DFT results

gaseous bis(hexafluoroacetylacetonato)palladium (Pd(hfac)2), Pd atom (bonded to 4 O), isolated molecule by HSE06 ΔSCF on r2SCAN+rVV10 geometries (remark: its lab check passed, but lacked some of these elements; functionals disagree widely; less sure for a transition metal in a compound) -> core-level Pd 3d5/2 binding-energy shift (relative to Pd bonded to 8 C in gaseous PdCp(allyl)) 2.30 eV